DFT results

formula	symmetry	case	functional	remark	result
wurtzite GaN	P63mc	As on N's site next to Fe on Ga's site, charge +2, spin 5/2, about Cs symmetry, nucleus: Ga with 4 N at 1.91 to 1.98 Å, 2.78 Å from the atom with the most spin	hybrid DFT (HSE06)	a state with opposed spins is lower; not HSE06's ground state; the sign means little, as η is near 1	⁶⁹Ga nuclear quadrupole coupling eQV_zz/h -18.6 MHz; η<sub>Q</sub> 0.93
monoclinic Ga<sub>2</sub>O<sub>3</sub>	-	pair made of Be incorporated on the Ga sublattice and Ge incorporated on the Ga sublattice, charge +1, spin 1/2, on the Ga site with 4 O at a mean 1.84 Å and the Ga site with 4 O at a mean 1.84 Å, about C1 symmetry, nucleus: Ga with 6 O at 1.91 to 2.09 Å, 2.09 Å from the atom with the most spin	DD-PBE0 on HSE06 geometries	-	⁶⁹Ga nuclear quadrupole coupling eQV_zz/h -19.5 MHz; atomic spin population (Voronoi partitioning) -0.007 electrons